Calculated properties

| Compound | Symmetry | Functional | Width of the hyperbolic energy window [eV] | Metric chroma (C*) | Perceptual lightness L* | a* (+ red, − green) | Yellowness (b*) | Smallest eigenvalue of the plasma frequency tensor [eV] |
|---|---|---|---|---|---|---|---|---|
| MnP-type PtGe | Pnma | r²SCAN | 0.00 | 4 | 76 | -1 | -4 | 4.27 |
| Ba2Pd | R-3m, No. 166 | r²SCAN | 0.00 | 18 | 73 | -4 | 17 | 2.36 |